- a Ga vacancy near the interface of HfO2 on GaAs(110), 1.1 Å into the GaAs from interface 2, the lower (110) face of GaAs against HfO2, at a site bonded to 3 As + 1 O: HSE (remark: one site in one model; one charge is only metastable; includes a wider rearrangement of the stack; the defect moves or rebonds away from this site; not converged with the cell's size; this method missed its lab check; includes rebonding) vertical level above valence band of GaAs (charge -1 to -2) 2.03 eV, relaxation energy after the vertical transition (charge -1 to -2) 0.52 eV, vertical level above valence band of GaAs (charge -2 to -1) -0.18 eV, relaxation energy after the vertical transition (charge -2 to -1) 1.69 eV, mass-weighted displacement ΔQ between the charge states (-1/-2) 24.6 amu^½ Å
- reactant adduct of the vapor-phase abstraction step Ga(CH3)3 + Br → Ga(CH2)(CH3)2 + HBr, spin multiplicity 2: PW6B95-D3(BJ)//ωB97X-D3(BJ) (remark: not checked against measurements) enthalpy at 298 K relative to the separated reactants -113.4 kJ/mol
- clean Ag(111) surface after uptake of 3.5 S atoms/nm², reaction 1/2 S2(g) → S(surface), 0.86 nm² surface cell: RPBE//r2SCAN+rVV10 (remark: r2SCAN+rVV10 missed its lab check) mean reaction energy (from zero up to this coverage) -0.72 eV, mean reaction energy (from 1.2 per nm² up to this coverage) -0.74 eV
- amorphous In-Ga-Zn oxide (In:Ga:Zn = 1:4:1), O atom (neighbours Ga at 1.85 Å (which has 5 O), Ga at 1.93 Å (5 O), In at 2.11 Å (5 O)), defect-free, quenched sample 7, 1 eV broadening, energy scale calibrated to ZnO's measured peak: r2SCAN with a full core hole (remark: not checked against measurements; a learned potential made the glass) peak cross-section of the O K-edge absorption (1st of 3 peaks) 1.13 Mb, peak cross-section of the O K-edge absorption (2nd of 3 peaks) 0.97 Mb, peak cross-section of the O K-edge absorption (3rd of 3 peaks) 0.42 Mb
- Pd [Fm-3m], in tension along [100], other stresses relaxed: r²SCAN (remark: a lower, probably false magnetic state was set aside; past the first instability in r2SCAN) transverse strain (along [010], at 22.5% tensile strain) -5.7 %, transverse strain (along [010], at 25% tensile strain) -6.0 %, transverse strain (along [010], at 27.5% tensile strain) -6.2 %, transverse strain (along [010], at 30% tensile strain) -6.5 %, transverse strain (along [010], at 32.5% tensile strain) -6.7 %, transverse strain (along [010], at 35% tensile strain) -6.9 %
- InGaZnO4 [P2/m], tin-nitrogen pair (Sn_In–N_O), ordered cation arrangement, In site coordinated by 6 O (mean bond 2.19 Å), O site coordinated by 1 Ga + 3 In (mean bond 2.15 Å), magnetization 1 μB in the +3 charge state and 2 μB in the +2 charge state, metastable geometry in the +2 charge state: HISS (remark: it has rearranged away from the named sites; one charge is never the lowest (negative U); the pair isn't bound at some charges; one vibration describes it poorly; such barriers missed their lab check, and real ones can be far lower) classical capture barrier from the configuration-coordinate curves (hole capture at charge +2) 1.17 eV
- Cu [Fm-3m], Co-P pair (Co on Cu's site and P on Cu's site), 108-site supercell: r²SCAN Co-P distance (in the most stable configuration found) 4.38 Å
- wurtzite GaN [P6_3mc], vacancy-silicon pair (V_Ga–Si_Ga), charge -2, C1 symmetry, local vibrational mode: the 6th highest of 6 found about its light atoms, in a phonon gap: r²SCAN (remark: its lab check passed, but had no case like this; the defect has a further local mode, which wasn't calculated) harmonic wavenumber 402 cm-1, harmonic wavenumber (³⁰Si in place of ²⁸Si at the defect's Si) 396 cm-1
- hydroxylated (101) face of α-cristobalite SiO2 with 4.9 OH nm⁻² present as single silanols, band of the S-H stretch of SH bonded to Hf (one mode per cell) at the reacting site after the step O-HfI3* + H2S → O-HfI2(SH)* + HI (earlier: HfI4 binds at O-H and loses I as HI), cell area 1.6 nm²: GGA-PBEsol (remark: not checked against measurements; the product may have lower forms) infrared intensity (per cell, field normal to the surface) 0.1 km/mol
- initially bare NiSi(010), in the setting Pnma, whose b is the shortest axis, after adsorbing 21.3 O per nm², 1.13 nm² cell: r2SCAN+rVV10 (remark: a rebuilt layer, which a real surface needn't reach; the starting surface has a lower form) mean Bader charge before the modification (lifted surface Si bonded to 2 O of the added atoms) 0.63 e, mean Bader charge after the modification (lifted surface Si bonded to 2 O of the added atoms) 2.01 e, mean length of the intact back bonds to Ni before the modification (lifted surface Si bonded to 2 O of the added atoms) 2.287 Å, mean length of the intact back bonds to Ni after the modification (lifted surface Si bonded to 2 O of the added atoms) 2.231 Å
- amorphous Si2N2O with 1.7 NH2, 3.4 OH and 3.4 NH per nm², recoil ejection of Si(NH2) from the surface, kick along the outward normal to the group Si(NH2) as a whole, which has 2 Si-O and 1 Si-N bonds to the surface and whose Si lies 2.33 Å below the highest atom, 1.18 nm² cell at 0 K, one trajectory after a recoil of 21.56 eV: r2SCAN molecular dynamics (remark: a learned potential made the glass) force pulling the Si(NH2) back (at 65.23 fs) 1.16 eV/Å, force pulling the Si(NH2) back (at 80.94 fs) 0.58 eV/Å, force pulling the Si(NH2) back (at 97.44 fs) 0.33 eV/Å
- ordered Hf0.5Zr0.5O2 [Pc], hydrogen-lanthanum pair (H_i–La_Hf), polar orthorhombic phase, Hf and Zr in alternate (001) planes, charge -1, spin 1/2, about C1 symmetry, nucleus: O with 1 H at 1.02 Å, 1 Hf at 2.09 Å, 1 Zr at 2.22 Å and 1 La at 2.48 Å, 3.51 Å from the atom with the most spin: HSE (remark: this charge is never the stable one) principal ¹⁷O hyperfine value (smallest in size) -63.2 MHz, principal ¹⁷O hyperfine value (middle in size) -63.2 MHz, principal ¹⁷O hyperfine value (largest in size) -97.9 MHz, core-polarization part of the isotropic ¹⁷O hyperfine coupling 8.59 MHz
- entrance-channel complex of the gas-phase Ti(NH2)2I2 + NH3 → Ti(NH2)3I + HI protolysis, singlet state: PW6B95-D3(BJ)//ωB97X-D3(BJ) (remark: not checked against measurements) enthalpy at 298 K relative to the separated reactants -61.9 kJ/mol
- adatom-bearing Ni(111), reaction Ni(CH3COO)2* → Ni(CH3COO)2(g) at the added Ni atom (originally bonded to 3 Ni), 1.30 nm² surface cell: RPBE//r2SCAN+rVV10 (remark: not checked against measurements; a structure isn't fully relaxed; another spin state is close in energy) desorption energy of the etch product 0.71 eV
- sapphire (Al2O3), mercury at the aluminum position, charge +1, spin 1, about C3 symmetry, nucleus: Al with 6 O at 1.84 to 1.98 Å, 3.27 Å from the atom with the most spin, mean of 3 alike: r2SCAN on HSE06 geometries (remark: the isotropic part lacks core polarization) isotropic ²⁷Al hyperfine coupling a -3.41 MHz, axial ²⁷Al hyperfine coupling b (A∥ = a + 2b) 0.32 MHz
- the reaction AlH(N(CH3)3)* → Al(N(CH3)3)* + H* on Al/Cu-terminated η2-CuAl(001) (axes b < c < a): RPBE//rev-vdW-DF2 (remark: this method puts whole depositions too far uphill) reaction energy (each species adsorbed separately) 0.10 eV
- near-interfacial O_i defect in an a-HfO2/a-In3GaZn2O8 stack, host a-In3GaZn2O8, depth from interface 2: 5.4 Å, bonded neighbors: 2 O at q = +2, 2 In and 1 Zn at q = -2: HSE (remark: one site in one model; a metastable level; the glass itself may hold the carrier; its depth differs with its charge; this method missed its lab check; includes rebonding) mass-weighted displacement ΔQ between the charge states (+2/+1) 11.9 amu^½ Å
- neodymium-doped HfO2 in the polar Pca2_1 phase, Nd on 6.25% of cation sites with compensating V_O on 1.56% of O sites, uniform switching with polar-spacer interchange, (001) film, ε_biax = -2%, one quasirandom Hf30Nd2O63 cell: GGA-PBEsol (remark: the same calculation in r2SCAN+rVV10 missed its lab check; real films switch at far lower fields) intrinsic coercive field from the path's steepest slope (forward) 14.2 MV/cm, intrinsic coercive field from the path's steepest slope (backward) 6.5 MV/cm
- diamond cubic Si [Fd-3m], Sn on Si's site next to Te on Si's site, charge +1, spin 1/2, about C3v symmetry, nucleus: Si with 3 Si at 2.33 to 2.34 Å and 1 Te at 2.63 Å, with the most spin, mean of 3 alike: HSE (remark: probably depends on the cell's size) net spin on the atom (in its Voronoi cell) 0.095 electrons, net s spin on the atom (in its PAW sphere) 0.002 electrons, net p spin on the atom (in its PAW sphere) 0.031 electrons, net d spin on the atom (in its PAW sphere) 0.001 electrons
- Ge_S in free-standing monolayer 1T-HfS2: r2SCAN+rVV10 + spin-orbit coupling (remark: such values missed their lab check) transition level above valence band (+2/0) 1.04 eV, transition level below conduction band (+2/0) 0.52 eV, transition level relative to the vacuum level (+2/0) -5.60 eV
- amorphous mixed oxide of indium, gallium and zinc in the atomic proportions 1:3:6, O atom (bonded to 2 In and 1 Ga at 1.81 to 2.14 Å), quenched, defect-free, sample ID 8: LAK on r2SCAN geometries (remark: such values missed their lab check; a learned potential made the glass) quadrupole coupling C_Q of ¹⁷O 3.60 MHz
- V_N–H complex near the Si3N4/polar GaN interface, N-face (000-1) GaN/a-Si3N4 interface 2, 1.4 Å into the Si3N4: HSE (remark: one site in one model; the passivant doesn't stay bonded at the defect; its depth differs with its charge; not checked against measurements) binding energy (positive if bound) relative to interstitial H 1.8 Å into the amorphous Si3N4 (Fermi level at the VBM of GaN) -0.06 eV, binding energy (positive if bound) relative to interstitial H 1.8 Å into the amorphous Si3N4 (Fermi level at mid-gap of GaN) -0.06 eV
- single Zn atom on suspended single-layer GaSe with one V_Se in the top face: r2SCAN+rVV10 (remark: this method missed its lab check; may not be converged; a lower state that displaces an atom of the sheet isn't counted) binding energy (at its deepest site, against the free atom, positive if bound) 0.96 eV, energy relative to bulk Zn (at its deepest site) 0.72 eV, energy relative to an adatom on the pristine sheet (at its deepest site) -0.83 eV
- aqueous-phase attack of H2O on the oxide of SiGe (modeled by the Ge(OH)3-OSiH3 cluster) with rupture of the Ge–O bond, associative reaction in pure water with 2 more waters included explicitly: ωB97M-V/C-PCM//B3LYP-D4 (remark: this method missed its lab check) Gibbs energy barrier at 25 °C (largest rise from the reactants or any minimum reached first) 69.5 kJ/mol, log10 of the Eyring rate per bond in s⁻¹ (25 °C, in pure water) 0.6
- the reaction TiCpCl3(g) + 15 AlH(CH3)2(g) → Al3Ti(s) + AlCp(g) + 10 Al(CH3)3(g) + AlCl3(g) + 15/2 H2(g): ωB97M(2) with measured sublimation enthalpies and rev-vdW-DF2's formation energy of the solid (remark: the same calculation in ωB97M-V missed its lab check) reaction enthalpy at 298 K -5.82 eV
- gas-phase abstraction Ir(acac)(CO)2 + O → Ir(CH3C(O)CHC(CH2)O)(CO)2 + OH, acac: acetylacetonate: ωB97X-D3(BJ) C-H distance (reacting bond in the first reactant) 1.10 Å, C-H Mayer bond order (reacting bond in the first reactant) 0.95, Hirshfeld charge on the Ir in the first reactant 0.09 e, Hirshfeld charge on the C at the reaction site in the first reactant -0.11 e
- freestanding (-111)-oriented monoclinic HfO2 (P21/c) thin film with a thickness of 6 cation layers, clean surfaces, 2 In substituting for Hf and 1 O vacancy per 44 Å² cell, dopants in the subsurface (second) cation layer: r2SCAN on r2SCAN+rVV10 geometries (remark: not checked against measurements; includes a move of the O vacancy to the surface) solution energy (taking up bixbyite In2O3 and giving off monoclinic HfO2) 0.752 eV per In, change on doping in the vacuum-level step (face near the dopants minus far face) -0.82 eV
- GaSb [F-43m], O on Sb's site at the Sb core of the 30° Shockley partial, Burgers vector 1/6⟨112⟩, line along ⟨110⟩, glide plane (111), core structure: glide set, with its core atoms paired along the line, one defect per 17.3 Å of line: r²SCAN distance from O to its nearest atom (at the core, charge -1) 1.97 Å, Löwdin charge of O (at the core, charge -1) -0.68 e, distance of its best site from the core's centre (charge -1) 1.3 Å, excess Voronoi volume of its best site in the clean core (charge -1) 8.0 %
- surface reaction Pt(acetylacetonate)* + O* → Pt* + CH3C(O)2CHC(CH3)O* on Pt(111), acac: acetylacetonate: optB88-vdW//rev-vdW-DF2 (remark: this method puts whole depositions too far uphill) reaction energy (each species adsorbed separately) 0.91 eV
- β-Ga2O3(010) with no adsorbed species, gain peak (mostly the umbrella of CH3 bonded to Si) in the infrared difference spectrum (after less before, reacting groups only, field normal to the surface, 20 cm-1 line width) of the step SiMe3(NMe2) → SiMe3* + NMe2*, cell area 1.4 nm²: r2SCAN+rVV10 (remark: such values missed their lab check in r2SCAN+rVV10; the product may have lower forms) harmonic wavenumber 1272 cm-1
- the reaction CH3CH2I* → C2H5* + I* on Mo(110) precovered with 2.3 (EtCp) per nm², 1.75 nm² cell: optB88-vdW//rev-vdW-DF2 (remark: the same calculation in rev-vdW-DF2 missed its lab check on clean surfaces' barriers; the barrier may be too high, as the path starts above the reactants' lowest state; the barrier may be too low, as DFT didn't follow the whole path) activation barrier from the adsorbed reactant 0.39 eV, reverse activation barrier from the separately adsorbed products 2.16 eV
- YCl2I···SiH2ClI product complex formed by gas-phase ligand exchange between YCl3 and SiH2I2, singlet state: ωB97M-V//ωB97X-D3(BJ) (remark: not checked against measurements) enthalpy at 298 K relative to the separated reactants -73.1 kJ/mol